DFT results

With r2SCAN on HSE06 geometries, we obtain for a vacancy of As next to a vacancy of Ga in zinc-blende GaAs in F-43m (charge -1, spin 1/2, about Cs symmetry, nucleus: As with 4 Ga at 2.44 to 2.49 Å, 2.47 Å from the atom with the most spin, mean of 2 alike) (remark: this charge is never the stable one; the isotropic part lacks core polarization; in a test radical the isotropic part was over 25% off the all-electron value) a ⁷⁵As isotropic hfcc of 46.2 MHz and a b(⁷⁵As) (anisotropic hf term, A∥ = a + 2b) of 13.2 MHz.